HSE predicts that Ge_Si-Cᵢ in elemental silicon (Si) (charge +1, spin 1/2, about Cs symmetry, nucleus: Si with 1 C at 1.85 Å, 2 Si at 2.34 Å and 1 Ge at 2.50 Å, 1.85 Å from the atom with the most spin) (remark: sensitive to the k-mesh; rough, as it's sensitive to the k-mesh; the isotropic part lacks core polarization) has a smallest-magnitude principal value of the ²⁹Si hyperfine tensor of 32.6 MHz, a middle principal silicon-29 HFC value by magnitude of 33.4 MHz and a largest-magnitude principal component of A(²⁹Si) of 34.0 MHz.
HSE predicts that Al_Si-Oᵢ in beta-trisilicon tetranitride (charge 0, spin 1/2, about C1 symmetry, nucleus: Si with 4 N at 1.72 to 1.74 Å, 3.07 Å from the atom with the most spin) (remark: the isotropic part lacks core polarization) has a smallest-magnitude principal value of the ²⁹Si hyperfine tensor of 11.9 MHz, a middle principal silicon-29 HFC value by magnitude of 12.6 MHz and a largest-magnitude principal component of A(²⁹Si) of 13.1 MHz.
HSE predicts that the point defect Cr_Si in 4H-carborundum (4H polytype, charge 0, spin 1, on the quasi-cubic site of Si, about C3v symmetry, nucleus: Si with 4 C at 1.88 to 1.89 Å, 3.07 Å from the atom with the most spin, mean of 9 alike) (remark: the isotropic part lacks core polarization) has a smallest-magnitude principal value of the ²⁹Si hyperfine tensor of -13.5 MHz, a middle principal silicon-29 HFC value by magnitude of -13.7 MHz and a largest-magnitude principal component of A(²⁹Si) of -16.9 MHz.
HSE predicts that O_N-V_N in disilicon dinitride oxide (Si₂N₂O) in Cmc2₁ (charge -1, spin 1/2, about C1 symmetry, nucleus: Si with 1 O at 1.63 Å and 3 N at 1.71 to 1.73 Å, 5.26 Å from the atom with the most spin) (remark: the isotropic part lacks core polarization) has a smallest-magnitude principal value of the ²⁹Si hyperfine tensor of -27.5 MHz, a middle principal silicon-29 HFC value by magnitude of -27.7 MHz and a largest-magnitude principal component of A(²⁹Si) of -33.8 MHz.
HSE gives P_Si-Hᵢ in quartz (silicon(IV) oxide) in P3₂21 (charge -1, spin 1/2, about C1 symmetry, nucleus: Si with 4 O at 1.59 to 1.63 Å, 2.96 Å from the atom with the most spin) (remark: this charge is never the stable one; the isotropic part lacks core polarization) a smallest-magnitude principal value of the ²⁹Si hyperfine tensor of 5.31 MHz, a middle principal silicon-29 HFC value by magnitude of 6.48 MHz and a largest-magnitude principal component of A(²⁹Si) of 7.07 MHz.
HSE gives C_Si-Hᵢ in zinc-blende SiGe (an ordered alloy, charge 0, spin 1/2, about C3v symmetry, nucleus: Si with 4 Ge at 2.35 to 2.40 Å, 2.35 Å from the atom with the most spin, mean of 3 alike) (remark: the isotropic part lacks core polarization) a smallest-magnitude principal value of the ²⁹Si hyperfine tensor of 13.3 MHz, a middle principal silicon-29 HFC value by magnitude of 14.4 MHz and a largest-magnitude principal component of A(²⁹Si) of 16.1 MHz.